With PBE0-D3(BJ)//ωB97X-D3(BJ), we obtain for the vapor-phase oxidative addition (OA) step Mo(CO)5 + HI → MoHI(CO)5 (remark: the same calculation in ωB97M-V missed its lab check on transition metals' reaction enthalpies) a H(products) − H(reactants) at 298 K of -97.7 kJ mol⁻¹. With PBE0-D3(BJ)//ωB97X-D3(BJ), we obtain for the gas-phase ligand exchange NbCl5 + Al(CH3)3 → Nb(CH3)Cl4 + Al(CH3)2Cl (remark: not checked against measurements) a H(products) − H(reactants) at 298 K of -51.5 kJ mol⁻¹. With CCSD(T)//PBE0-D3(BJ), we obtain for the gas-phase reaction ZrI4 + HF → ZrFI3 + HI (remark: not checked against measurements) a molar enthalpy of reaction, Δ_rH_m, at 298 K of -18.3 kJ mol⁻¹. With ωB97M-V//PBE0-D3(BJ), we obtain for the gas-phase reaction SnMe3(NHEt) → SnHMe3 + HN=CHMe (remark: not checked against measurements) a molar enthalpy of reaction, Δ_rH_m, at 298 K of 84.5 kJ mol⁻¹, a free energy change ΔG for the reaction at 298 K, 1 bar of 39 kJ mol⁻¹, a free energy change ΔG for the reaction at 500 K, 1 bar of 6 kJ mol⁻¹ and a free energy change ΔG for the reaction at 700 K, 1 bar of -27 kJ mol⁻¹.